Crystal	Theory	Threshold gate voltage [V]	Decimal logarithm of the gate-oxide leakage current density [A/cm²]	Q_ch/q [10¹²/cm²]	Metal gate EWF [eV]
TiN/2.1-nm HfO2/0.5-nm SiO2 with 1 cap-plane Ta, 3 oxygen-plane N and 4 contact-plane Hf atoms	VASP (PBE)	-0.279	-1.54	18.2	3.92